Calculated properties

formula	symmetry	case	functional	remark	result
Co₂TaS₃	P2₁/m	-	r2SCAN+rVV10	-	d_min (interlayer, atom to atom) 3.53 angstrom
Sc3CoGa5	P-62m	dilute Au solute	r²SCAN	it replaces Co; with a chemical potential of -0.62 eV for the replaced atom	enthalpy of solution from the pure element -1.61 eV
tetragonal BiOCl	-	self-trapped electron	r2SCAN+rVV10	no self-trapped carrier was found	EST 0.00 eV
LaSiP₃	P2₁/c	sulfur substituting for phosphorus (SP), 4e Wyckoff site, (x, y, z) = (0.32, 0.71, 0.74)	HSE06	-	charge-state transition level (1+/0) referenced to the VBM 1.25 eV; charge-state transition level (1+/0) under the CBM 0.02 eV
(011̄2) SnVO₂ surface	R3̄m	outermost layer O, subsurface SnV	r²SCAN	-	tensile surface stress τ averaged over in-plane directions 0.6 N/m
rhombohedral LaAlO3	R-3c	F on O's site next to N on O's site	r²SCAN	the host may rearrange around F_O–N_O(+2)	binding energy for (F(O)-N(O))²⁺ formed from F(O)¹⁺ + N(O)¹⁺ (positive = bound) -0.16 eV
(110) TbMn₄Al₈ surface	I4/mmm	outermost layer 2 Al, subsurface 2 Al and TbMn₂	r²SCAN	-	WF 4.37 eV
Si	-	vacancy–nitrogen defect pair (VSi–NSi)	HSE06	another spin is within 0.1 eV	magnetic moment (q = -1) 0 μB